Computed values

| compound | system | theory | remark | high-pressure-limit log₁₀(reaction efficiency per collision) at 100 °C | high-pressure-limit log₁₀(reaction efficiency per collision) at 200 °C | high-pressure-limit log₁₀(reaction efficiency per collision) at 300 °C | high-pressure-limit log₁₀(reaction efficiency per collision) at 400 °C |
|---|---|---|---|---|---|---|---|
| gas-phase reaction Hf(MeCp)2(CH3)2 + cyclo[CH2SiH2CH2SiH2] → Hf(CH2SiH2CH2SiH2(cyclo[CHCHCHCHC(CH3)]))(MeCp)(CH3)2 | second reactant: a molecular model of a carbosilane ring of two Si; surface modeled: a low-k organosilicate | transition-state theory with Eckart tunneling on ωB97M-V//ωB97X-D3(BJ) | not checked against measurements; another of the model's groups binds in the highest saddle, which may lie too low; part of the path wasn't followed, so the barrier may be higher | -37.1 | -30.7 | -26.5 | -23.6 |
| gas-phase protolysis Ti(CH3)2Cp2 + CH3OH → Ti(CH3O)(CH3)Cp2 + CH4 | - | transition-state theory with Eckart tunneling on ωB97M-V//ωB97X-D3(BJ) | this method missed its lab check on rates | -16.6 | -14.4 | -13.0 | -11.9 |